Simulation summary

Calculations on Mg14HgCdO16 (P4/mmm) with Boltzmann equation in r²SCAN yield a mean fractional phonon linewidth at T = 300 K from r²SCAN Boltzmann transport calculations of 1.94 %, a directionally averaged lattice thermal conductivity κ_L at 300 K from the r2SCAN phonon BTE of 6.83 W/(m·K) and a direction-averaged κ_L (r2SCAN, 300 K, 20 nm grains) of 3.72 W/(m·K).
With r²SCAN+rVV10, we obtain for ZnAuGaS3 (P1) a κ_lat along the a axis at 300 K from the phonon Boltzmann equation in r2SCAN of 1.17 W/(m·K), a lattice thermal conductivity along the b axis at 300 K (BTE, r2SCAN) of 1.49 W/(m·K), a phonon thermal conductivity along the c axis at 300 K from r2SCAN Boltzmann transport calculations of 1.09 W/(m·K), a phonon mean free path at 50% cumulative lattice thermal conductivity at 300 K (BTE, r2SCAN) of 6.6 nm, an isotopically pure average lattice thermal conductivity at 300 K (r2SCAN, BTE) of 1.16 W/(m·K) and a Γ_4ph/Γ_total of heat-carrying phonons at 300 K (r2SCAN, BTE) of 18.2 %.
Calculations on MgNiGe2O6 (R3) with hybrid DFT (HSE06) yield a maximum atomic magnetic moment μ_max of 1.71 μ_B, a magnetisation μ_0M of 0.00 T and a lowest energy among non-FM spin configurations, referenced to FM of -2 meV per magnetic atom.
With DFT (r2SCAN), we obtain for Ag2CdGeTe2S2 (C2) a volume per atom of 27.1 A^3/atom.
Calculations on LaRhGa4 (Cmcm) with r²SCAN+rVV10 yield a G-modulus of 47 GPa and an elastic modulus of 122 GPa.
With r²SCAN+rVV10, we obtain for the (0001) facet of Ta2Be3Zn (P6_3/mmc) a surface energy of 2.87 J m-2.
With AMSET without the carriers' screening of phonons (r²SCAN's bands fitted to HSE06's, with spin-orbit coupling), we obtain for As2Te2Se (R-3m) a Seebeck coefficient calculated with AMSET at 600 K and a hole concentration of 10¹⁹ cm⁻³ of 421 uV/K and a 1/τ_POP (holes, pure crystal, 600 K) of 85.2 per ps.
Calculations on Ni6BeSi (P4/mmm) with DFT (r2SCAN) yield a bulk modulus of 225 GPa.
With DFT (r2SCAN), we obtain for arsenopyrite-type FeAsTe a κ_lat along the a axis at 300 K from the phonon Boltzmann equation in r2SCAN of 17.24 W/(m·K), a lattice thermal conductivity along the b axis at 300 K (BTE, r2SCAN) of 18.22 W/(m·K), a phonon thermal conductivity along the c axis at 300 K from r2SCAN Boltzmann transport calculations of 19.09 W/(m·K), a phonon mean free path at 50% cumulative lattice thermal conductivity at 300 K (BTE, r2SCAN) of 94.2 nm, an isotopically pure average lattice thermal conductivity at 300 K (r2SCAN, BTE) of 18.37 W/(m·K) and a Γ_4ph/Γ_total of heat-carrying phonons at 300 K (r2SCAN, BTE) of 2.0 %.
Calculations on CuBe2GaS4 (I-42m) with perturbation theory (r²SCAN) yield an AMSET input high-frequency relative permittivity of 6.0.
Calculations on the (171) facet of Hf2CuGe4 (Cmcm) with DFT (r2SCAN) yield a vacuum work function of 4.50 eV.
With DFT (r2SCAN), we obtain for nickelphosphide (Ni3P) a root-mean-square band velocity at E_F of 2.28 10⁵ m/s, a plasma frequency for light polarized along a of 2.04 eV, a b-axis plasma energy ħω_p of 2.04 eV and a plasma energy along the c direction of 3.49 eV.
With DFT (r2SCAN), we obtain for K5Na3Nb5W3O24 (P1) (remark: the magnetic order is undecided) a net spin moment of 0.01 μ_B/atom.
With DFT (r2SCAN), we obtain for FeCo8 (I4/mmm) a volume per atom of 11.0 A^3/atom.
Calculations on PmMg (Pm-3m) with DFT (r2SCAN) (remark: 4f moments left out) yield a net spin moment of 0.00 μ_B/atom.
Calculations on KTl(CN)4 (I4_1/a) with DFT (r2SCAN) yield a calculated minimum vertical gap between the valence and conduction bands of 6.08 eV.
With DFT (r2SCAN), we obtain for CdZn3Te4 (I-42m) a calculated bandgap of 1.57 eV.
Calculations on Sr2MnHfO6 (I4/m) with hybrid DFT (HSE06) yield a calculated bandgap of 3.51 eV.
With DFT (r2SCAN), we obtain for the (111) surface of MnPtSb (F-43m) a surface energy of 1.11 J m-2.
With linear response in r²SCAN, we obtain for Y5AsS4 (I4/m) an electron-phonon mass enhancement parameter λ of 0.52.
With DFT (r2SCAN), we obtain for Fe4Ni5Zn (Pmmm) (remark: the magnetic order is undecided) a maximum atomic magnetic moment μ_max of 3.02 μ_B, a magnetisation μ_0M of 1.50 T, an absolute DOS spin polarization at E_F of 47 % and a lowest energy among non-FM spin configurations, referenced to FM of 3 meV per magnetic atom.
Calculations on Ag2MgSiSe4 (I-42m) with phonons at Γ and the response to a field (r²SCAN) yield a static dielectric constant used in AMSET of 8.6 and an effective polar optical phonon energy ħω_po of 30 meV.
With Meep, on r²SCAN+U with the gap of HSE06, we obtain for GaCrO3 (C2/c) a wire-grid PER at 248 nm of 2.2 dB and a wire-grid transmittance T at λ = 248 nm of 92 %.
Calculations on the (10-1) facet of X1-Lu2SiO5 with DFT (r2SCAN) yield a surface energy of 0.95 J m-2.